Simulation summary

1. Be₈CoIrAl₂ [P-4m2, tetragonal], 1 + 1 superlattice: mBJ onset of the high-absorption region (α ≥ 10/μm) 1.159 eV, reflectivity at 589 nm 48.18 %, index of refraction at 589 nm 4.500, absorption index k at 589 nm 2.118, index of refraction at 193 nm 1.835, absorption index k at 193 nm 2.638